Calculated properties

SCAN gives a freestanding sheet of Bi2Sb2STe5 (Cm, No. 8) (1 layer) a hole effective mass (harmonic mean over directions) of 0.413 mₑ.
r2SCAN meta-GGA predicts that SnPb4Se4Te (R-3m, No. 166) (remark: doubtful) has a hole effective mass (harmonic mean over directions) of 0.115 mₑ.
r²SCAN+D3(BJ) predicts that a freestanding sheet of 2H-SnS2 (3 layers) has a hole effective mass (harmonic mean over directions) of 0.688 mₑ.
r²SCAN-L gives Al8GaIn3As12 (Cm, No. 8) a hole effective mass (harmonic mean over directions) of 0.238 mₑ.